[r2SCAN ΔSCF on r2SCAN+rVV10 geometries] hydroxylated α-Al2O3(0001), with 15.3 bridging OH per nm², Al atom (in C4H10AlO3; bonded to 2 C and O, and to 2 O of the surface) of the adsorbed product of the step O-AlEt2* + O3 → O-AlEt(CH2CH2-OOOH)* (earlier: AlEt3 monomer binds at O-H and loses Et as C2H6), coverage 0.73 per nm² (remark: its lab check passed, but had no case like this; the product may have lower forms): core-level Al 2p3/2 binding-energy shift (relative to the substrate's own line) = -0.31 eV, initial-state part of the Al 2p3/2 shift (relative to the substrate's own line) = -0.32 eV, final-state (screening) part of the Al 2p3/2 shift (relative to the substrate's own line) = 0.01 eV